| crystal | case | method | remark | result |
|---|---|---|---|---|
| Si0.5Ge0.5(100), with OH on each dimer's Si and H on its Ge, on alternate sides of the row, after replacing 2.4 OH per nm² by F | reaction OH(surface) + 1/2 F2(g) → F(surface) + 1/2 O2(g) + 1/2 H2(g), 1.23 nm² surface cell | HSE06//r2SCAN+rVV10 | r2SCAN+rVV10 missed its lab check on metals; one random arrangement of the alloy | mean energy of reaction for building up this coverage from zero -0.70 eV |
| adsorbate-free W(110) | surface W atom (bonded to 10 W, and to O of the adsorbate; 0.3 Å above the adsorbate-free surface's top heavy atom) beside the adsorbed product of the step MoOCl4 → MoOCl3* + Cl*, adsorbate coverage of 0.88 per nm² | RPBE ΔSCF on r2SCAN+rVV10 geometries | its lab check passed, but had no case like this; not fully relaxed in its magnetic state; the product may have lower forms | W 4f7/2 core-level binding energy (CLBE, Fermi-level reference, aligned to one measured peak) 31.71 eV; W 4f7/2 CLS relative to the substrate component 0.32 eV |
| hexagonal GaN | Mn_Ga–H_i pair, charge 0, C3v symmetry, atom: the defect's H, with 1 N and 1 Mn as neighbours | r²SCAN | - | Einstein frequency along the stiffest axis (all other atoms fixed) 3302 cm-1; second-highest vibrational wavenumber from the single-atom partial Hessian (all other atoms frozen) 674 cm-1; single-atom vibrational frequency in the softest direction with all other atoms frozen 672 cm-1 |
| bare (0001) β-Si3N4 | surface Si atom (bonded to 3 N, and to C of the adsorbate; 0.3 Å below the adsorbate-free surface's top heavy atom) beside reacted acetylacetone (enol) (split into C5H7O2 (on N and Si) and H (on N)), adsorbate coverage of 0.67 per nm² | HSE06 ΔSCF on r2SCAN+rVV10 geometries | its lab check passed, but had no case like this; the surface is metastable, as it has a lower form; other products may be lower | Si 2p3/2 BE (vs. E_vac of the adsorbate-free surface, one-point calibration to experiment) 107.01 eV; Si 2p3/2 CLS relative to the substrate component 0.20 eV |
| substitutional N on the O site in amorphous In-Zn-O (In:Zn = 1:5) | O site initially coordinated by four Zn (1.94, 1.94, 2.03, 2.14 Å), Fermi level at the CBM, chemical potentials from ½N2 and ½O2 | HSE06 | a learned potential made the glass; not checked against measurements, and a related check on crystals missed; a single hole may be bound too weakly; one site in one model | E_f (q = 0) 5.05 eV |
| P42/nmc-phase ZrO2 with 6.25% La and 3.12% Ti cation substitution, compensated by vacancies on 1.56% of the O sites | unstressed, disorder represented by a single Zr29La2TiO63 quasirandom cell | r²SCAN | not checked against measurements | theoretical bandgap energy (counting any defect levels) 4.04 eV |
| an adlayer of acac on Co/Si-terminated CoSi(100) | 1.56 nm² cell, acac: acetylacetonate | r2SCAN+rVV10//rev-vdW-DF2 | not checked against measurements; the energy of spin polarization is rev-vdW-DF2's; the slab's lower magnetic state isn't used | average formation energy ΔE_form per adsorbed species at 5.1 adsorbates/nm², with gaseous CH4, H2O and H2 as references 5.66 eV |
| Mo(NH)* decomposition to MoN* + H* over Mo/N-terminated β-Mo2N(001) | - | optB88-vdW//rev-vdW-DF2 | this method puts whole depositions too far uphill; the program warned about an electronic state | reaction energy E_rxn, non-interacting separate adsorbates -0.19 eV |